Simulation summary

[PBEsol] orthorhombic Mn₂Fe₄Al₃Sn₃ (Imm2): energy of mixing from MnFe2Sn3 and MnFe2Al3 in the Cmmm structure = -4.001 meV/atom, Poisson's ratio (Hill average) = 0.257, longitudinal speed of sound in a polycrystal = 5.834 km/s, transverse speed of sound in a polycrystal = 3.338 km/s, elastic Debye temperature = 437.2 K